First-principles data

Compound	System	Functional	Remark	Result
clean (100) surface of MgO	C atom (in C4F5; bonded to 2 F and C) of reacted hexafluorobutadiene (split into C4F5 (on Mg and O) and F (on Mg)), coverage = 0.71/nm2	HSE06 ΔSCF on r2SCAN+rVV10 geometries	its lab check passed, but had no case like this; other products may be lower; less sure, as electrons probably drifted into a level that the hole pulls down	C 1s core ionization energy (relative to the vacuum level of the surface with no adsorbate, calibrated using one experimental peak) 294.60 eV
clean NiSi(010) (Pnma setting, b the shortest axis)	C atom (bonded to N and 3 C) of intact adsorbed Ta(NtBu)(NEt2)3, coverage = 0.44/nm2	PBEsol ΔSCF on r2SCAN+rVV10 geometries	its lab check passed, but had no case like this; the thin slab distorts; the surface is metastable, as it has a lower form; the hole is probably overscreened in this small cell; a charge-transfer final state, so the main line may lie higher	C 1s core-level binding energy (CLBE, Fermi-level reference, aligned to one measured peak) 286.70 eV
(101)-oriented α-cristobalite SiO₂ with a single-silanol surface concentration of 4.9 × 10¹⁴ cm⁻²	C atom (in C10H10LaO3; bonded to H and 2 C; C-C 1.38 to 1.42 Å) of the adsorbed product of the step O-La(C5H5)2* + O3 → O-La(C5H5)(C5H5O3)* (earlier: LaCp3 binds at O-H and loses Cp as CpH), coverage = 0.61/nm2	HSE06 ΔSCF on r2SCAN+rVV10 geometries	its lab check passed, but had no case like this; the product may have lower forms; less sure, as electrons probably drifted into a level that the hole pulls down	C 1s core ionization energy (relative to the vacuum level of the surface with no adsorbate, calibrated using one experimental peak) 290.08 eV
Ru(0001), with a full layer of H in fcc hollows	C atom (in a molecule with no bond to the surface; bonded to 3 H and N; one of 4 alike) of intact adsorbed SiMe2(NMe2)2, coverage 0.99 per nm²	RPBE ΔSCF on r2SCAN+rVV10 geometries	its lab check passed, but had no case like this; at best metastable, as a reacted form is lower	C 1s core-level binding energy (CLBE, Fermi-level reference, aligned to one measured peak) 285.28 eV
clean m-HfO₂(-111)	C atom (bonded to H and 2 C, and to Hf of the surface; one of 3 alike) of intact adsorbed MgCp2, coverage = 0.76/nm2	PBEsol ΔSCF on r2SCAN+rVV10 geometries	its lab check passed, but had no case like this; partly dissociated, with a bond stretched by over 18%	C 1s core ionization energy (relative to the vacuum level of the surface with no adsorbate, calibrated using one experimental peak) 289.22 eV
clean (10-10) surface of GaN	C atom (in C4H10AlO; bonded to H, O and 2 C) of reacted AlMe2(OiPr) (split into C4H10AlO (on Ga and N) and CH3 (on Ga)), coverage = 1.01/nm2	HSE06 ΔSCF on r2SCAN+rVV10 geometries	its lab check passed, but had no case like this; other products may be lower	C 1s core ionization energy (relative to the vacuum level of the surface with no adsorbate, calibrated using one experimental peak) 291.65 eV
ZrO₂(-111) (monoclinic, hydroxylated, bridging OH at 4.5 nm⁻²)	C atom (bonded to H, N and 2 C; C-N 1.47 Å, C-C 1.54 Å) of intact adsorbed SiH3(NiPr2), coverage = 0.75/nm2	PBEsol ΔSCF on r2SCAN+rVV10 geometries	its lab check passed, but had no case like this; a bond of the surface opens	C 1s core ionization energy (relative to the vacuum level of the surface with no adsorbate, calibrated using one experimental peak) 290.08 eV
bare Ta(110)	C atom (in C4F2; bonded to F and C, and to 3 Ta of the surface) of reacted hexafluorobutadiene (split into 4 × F (on Ta) and C4F2 (on Ta)), coverage 0.81 per nm²	r2SCAN ΔSCF on r2SCAN+rVV10 geometries	its lab check passed, but had no case like this; other products may be lower	C 1s core-level binding energy (CLBE, Fermi-level reference, aligned to one measured peak) 285.15 eV
bare AlN(10-10)	C atom (in C9H17N2Zr; bonded to 3 H and N; one of 4 alike) of reacted ZrCp(NMe2)3 (split into C9H17N2Zr (on Al and N) and C2H6N (on Al)), coverage 0.59 per nm²	HSE06 ΔSCF on r2SCAN+rVV10 geometries	its lab check passed, but had no case like this; other products may be lower	C 1s core ionization energy (relative to the vacuum level of the surface with no adsorbate, calibrated using one experimental peak) 290.52 eV
clean Rh(111)	C atom (in C3H9Si; bonded to 3 H and Si; one of 3 alike) of the adsorbed product of the step SiMe3(NMe2) → SiMe3* + NMe2*, coverage = 1.01/nm2	RPBE ΔSCF on r2SCAN+rVV10 geometries	its lab check passed, but had no case like this; the product may have lower forms	C 1s core-level binding energy (CLBE, Fermi-level reference, aligned to one measured peak) 283.33 eV
bare anatase TiO2(101)	C atom (bonded to 3 H and C) of intact adsorbed BuSH, coverage 0.86 per nm²	HSE06 ΔSCF on r2SCAN+rVV10 geometries	its lab check passed, but had no case like this	C 1s core ionization energy (relative to the vacuum level of the surface with no adsorbate, calibrated using one experimental peak) 290.15 eV
clean (0001) surface of β-Si₃N₄	C atom (bonded to N and 3 C) of intact adsorbed Ta(NtBu)(NEt2)3, coverage = 0.67/nm2	r2SCAN ΔSCF on r2SCAN+rVV10 geometries	its lab check passed, but had no case like this; the surface is metastable, as it has a lower form	C 1s core ionization energy (relative to the vacuum level of the surface with no adsorbate, calibrated using one experimental peak) 291.85 eV
clean Cu(100)	C atom (in CH3In; bonded to 3 H and In) of reacted InMe3 (split into CH3In (on Cu) and 2 × CH3 (on Cu)), coverage = 0.99/nm2	r2SCAN ΔSCF on r2SCAN+rVV10 geometries	its lab check passed, but had no case like this; other products may be lower; a charge-transfer final state, so the main line may lie higher	C 1s core-level binding energy (CLBE, Fermi-level reference, aligned to one measured peak) 283.85 eV
(100)-oriented Si₀.₅Ge₀.₅ with a bare surface (tilted dimers, p(2×2) superstructure)	C atom (bonded to 3 H and Si; one of 3 alike) of intact adsorbed SiMe3Cl, coverage = 0.82/nm2	HSE06 ΔSCF on r2SCAN+rVV10 geometries	its lab check passed, but had no case like this; one random arrangement of the alloy; at best metastable, as a reacted form is lower	C 1s core ionization energy (relative to the vacuum level of the surface with no adsorbate, calibrated using one experimental peak) 289.71 eV
clean diamond(100) in the symmetric-dimer (2×1) structure	C atom (in C5H7O2; bonded to H and 2 C, and to C of the surface) of reacted acetylacetone (enol) (split into C5H7O2 (on C) and H (on C)), coverage = 0.99/nm2	HSE06 ΔSCF on r2SCAN+rVV10 geometries	other products may be lower	C 1s core ionization energy (relative to the vacuum level of the surface with no adsorbate, calibrated using one experimental peak) 290.49 eV; binding energy offset of the carbon 1s photoemission peak from the substrate's own peak -0.51 eV
hydroxylated α-Al2O3(0001), with 15.3 bridging OH per nm²	C atom (in a molecule with no bond to the surface; bonded to H, 2 C and Ru; one of 10 alike) of intact adsorbed RuCp2, coverage 0.73 per nm²	HSE06 ΔSCF on r2SCAN+rVV10 geometries	its lab check passed, but had no case like this	C 1s core ionization energy (relative to the vacuum level of the surface with no adsorbate, calibrated using one experimental peak) 289.29 eV
clean Ir(111)	C atom (bonded to H, 2 C and Ru; C-C 1.50 Å, C-Ru 2.16 Å) of intact adsorbed RuCp2, coverage = 0.98/nm2	r2SCAN ΔSCF on r2SCAN+rVV10 geometries	its lab check passed, but had no case like this; partly dissociated, with a bond stretched by over 18%; at best metastable, as a reacted form is lower	C 1s core-level binding energy (CLBE, Fermi-level reference, aligned to one measured peak) 283.49 eV
clean C54-TiSi₂(001) slab	C atom (bonded to 3 H and Si; one of 3 alike) of intact adsorbed SiMe3(OMe), coverage = 0.64/nm2	r2SCAN ΔSCF on r2SCAN+rVV10 geometries	its lab check passed, but had no case like this; the thin slab distorts; the surface is metastable, as it has a lower form; at best metastable, as a reacted form is lower; a bond of the surface opens; the hole is probably overscreened in this small cell	C 1s core-level binding energy (CLBE, Fermi-level reference, aligned to one measured peak) 284.95 eV
bare zinc-blende ZnS(110)	C atom (bonded to 3 H and C) of intact adsorbed EtSH, coverage 0.82 per nm²	PBEsol ΔSCF on r2SCAN+rVV10 geometries	its lab check passed, but had no case like this	C 1s core ionization energy (relative to the vacuum level of the surface with no adsorbate, calibrated using one experimental peak) 290.54 eV
bare W(110)	C atom (bonded to 2 H, N and C; one of 3 alike) of intact adsorbed NEt3, coverage 0.88 per nm²	RPBE ΔSCF on r2SCAN+rVV10 geometries	its lab check passed, but had no case like this	C 1s core-level binding energy (CLBE, Fermi-level reference, aligned to one measured peak) 285.68 eV
a-Ta₂O₅ with OH coverage of 4.7 nm⁻²	C atom (in C6H17HfN2O; bonded to 3 H and C; one of 2 alike) of the adsorbed product of the step O-Hf(NEtMe)3* + H2O → O-Hf(NEtMe)2(OH)* + HNEtMe (earlier: Hf(NEtMe)4 binds at O-H and loses NEtMe as HNEtMe), coverage = 0.79/nm2	HSE06 ΔSCF on r2SCAN+rVV10 geometries	its lab check passed, but had no case like this; one small patch, and a learned potential made the glass; the surface is metastable, as it has a lower form; the product may have lower forms	C 1s core ionization energy (relative to the vacuum level of the surface with no adsorbate, calibrated using one experimental peak) 289.37 eV
Mo(110) surface with a 1/2 ML (2×1) oxygen overlayer in threefold sites	C atom (in C8H21N2Si; bonded to 3 H and C; one of 6 alike) of reacted SiH2(NHtBu)2 (split into C8H21N2Si (on O) and H (on Mo)), coverage = 0.55/nm2	r2SCAN ΔSCF on r2SCAN+rVV10 geometries	its lab check passed, but had no case like this; other products may be lower	C 1s core-level binding energy (CLBE, Fermi-level reference, aligned to one measured peak) 284.61 eV
hexagonal La₂O₃(0001) hydroxylated to 10.0 OH groups/nm²	C atom (in C6H17HfN2O; bonded to 2 H, N and C; one of 2 alike) of the adsorbed product of the step O-Hf(NEtMe)3* + H2O → O-Hf(NEtMe)2(OH)* + HNEtMe (earlier: Hf(NEtMe)4 binds at O-H and loses NEtMe as HNEtMe), coverage = 0.83/nm2	r2SCAN ΔSCF on r2SCAN+rVV10 geometries	its lab check passed, but had no case like this; one of several forms of this termination; the surface is metastable, as it has a lower form; the product may have lower forms; a little less sure, as it converged slowly	C 1s core ionization energy (relative to the vacuum level of the surface with no adsorbate, calibrated using one experimental peak) 289.40 eV
clean (010) surface of β-Ga₂O₃	C atom (bonded to 3 H and N; 2.6 Å above the adsorbate-free surface's top heavy atom; one of 5 alike) of intact adsorbed HfCp(NMe2)3, coverage = 0.73/nm2	HSE06 ΔSCF on r2SCAN+rVV10 geometries	its lab check passed, but had no case like this; the surface is metastable, as it has a lower form; partly dissociated, with a bond stretched by over 18%; a bond of the surface opens	C 1s core ionization energy (relative to the vacuum level of the surface with no adsorbate, calibrated using one experimental peak) 291.40 eV